Calculated properties

[rev-vdW-DF2] As in place of one Ti atom 0.8 Å below the Si/Ti-terminated TiSi(210) surface, axes b < c < a, As relaxes off the site: height of the arsenic atom over the uppermost atoms of the pristine surface = 0.96 angstrom, deviation of the arsenic atom from the regular lattice position = 2.11 angstrom, shortest d(As–Si) = 2.48 angstrom, shortest d(As–Ti) = 2.53 angstrom, QTAIM charge of As = -0.51 e, maximum atomic displacement d_max in the host = 0.17 angstrom